Calculated properties

SiH3OC(CH3)(CHC(CH3)(O))/Ni(111) was studied in rev-vdW-DF2 (remark: a lower, chelated state may have been missed; some starts fell apart, so it may be short-lived), where its smallest bond length between O of the adsorbate and Ni of the surface equals 1.94 Å, its length of the longest C-C bond within the adsorbed species equals 1.50 Å, its max. C-O bond length (adsorbate) equals 1.35 Å, its intramolecular O–Si bond length of the adsorbed species equals 1.68 Å and its max. Si-H bond length (adsorbate) equals 1.49 Å.